- Ta (Im-3m), vacancy-trapped boron: RPBE on rescaled r2SCAN geometries (remark: not checked against measurements) log10 of the vacancies per host atom needed to trap half of the B (100 °C) -15.9, log10 of the vacancies per host atom needed to trap half of the B (400 °C) -9.5, log10 of the vacancies per host atom needed to trap half of the B (800 °C) -6.6